{"compound": "O6Si2Sn", "space_group": "C2", "system": "biaxially strained by +1.2% in the (100) plane", "method": "PBEsol", "longest O bond length in the first coordination shell [Å]": 1.637, "ε⊥ (normal to the (100) plane) [%]": -0.910}
{"compound": "MgO3Zn2", "space_group": "Imm2", "system": "under 5 GPa", "method": "r²SCAN", "longest O bond length in the first coordination shell [Å]": 1.961, "change in cell volume [%]": -3.215}
{"compound": "O4ScTa", "space_group": "Pnc2", "system": "uniaxial strain ∥ [001]: +1.6%", "method": "PBEsol", "longest O bond length in the first coordination shell [Å]": 2.162, "average lateral strain [%]": -0.479}
{"compound": "monoclinic O2Zr", "space_group": "P2_1/c", "system": "under 16 GPa", "method": "PBEsol", "longest O bond length in the first coordination shell [Å]": 2.218, "change in cell volume [%]": -9.980}